{"formula": "aqueous deprotonation with ligand loss [Zn(HO2)(H2O)5]⁺ → [Zn(HO2)(OH)(H2O)3] + H2O + H⁺", "case": "ligand, in any protonation state: peroxide", "xc": "ωB97M-V/SMD//B3LYP-D4 with no outer waters and a literature proton hydration energy", "remark": "this method missed its lab check; the method's mean absolute error on like measurements is 4.1 log units", "pKa at 25 °C": 7.3, "standard Gibbs energy of reaction at 25 °C [kJ/mol]": 41.5}
{"formula": "aqueous deprotonation with ligand loss [Ba(OH)(H2O)7]⁺ → [Ba(OH)2(H2O)5] + H2O + H⁺", "xc": "ωB97M-V/SMD//B3LYP-D4 with no outer waters and a literature proton hydration energy", "remark": "this method missed its lab check; the method's mean absolute error on like measurements is 4.1 log units", "pKa at 25 °C": 16.3, "standard Gibbs energy of reaction at 25 °C [kJ/mol]": 92.9}
{"formula": "the aqueous equilibrium [AgCl(H2O)2] ⇌ [AgCl(OH)]⁻ + H2O + H⁺", "xc": "LC-ωPBE-D3(BJ)/SMD//B3LYP-D4 with no outer waters and a literature proton hydration energy", "remark": "the same calculation in ωB97M-V/SMD missed its lab check; the method's mean absolute error on like measurements is 4.1 log units", "pKa at 25 °C": 12.5}
{"formula": "ionization of HSO3⁻ to its conjugate base SO3²⁻ and H⁺ in aqueous solution", "case": "ligand, in any protonation state: sulfite", "xc": "ωB97M-V/SMD//B3LYP-D4 with no outer waters and a literature proton hydration energy", "remark": "this method missed its lab check; the method's mean absolute error on like measurements is 3.0 log units", "pKa at 25 °C": 14.5, "standard Gibbs energy of reaction at 25 °C [kJ/mol]": 82.5}